{"formula": "ScZr4TiGe4", "sg": "P4/m", "xc": "r2SCAN+SOC", "formation energy [eV/atom]": -0.86}
{"formula": "Mn2K2STeSe", "sg": "No. 8", "xc": "DFT-PBEsol", "net spin moment [μ_B/atom]": 1.43}
{"formula": "ScLuH4F2", "sg": "No. 139", "case": "constrained to the LuAlH4F2 lattice", "xc": "DFT-HSE06", "calculated E_g^dir [eV]": 3.351, "orientationally averaged effective hole mass (harmonic average) [m0]": 0.549}
{"formula": "vacancy-ordered double perovskite PtCs2I6", "case": "ε_biax = -0.75% in the (111) plane", "xc": "DFT-PBEsol", "electron effective mass m* [m0]": 0.31}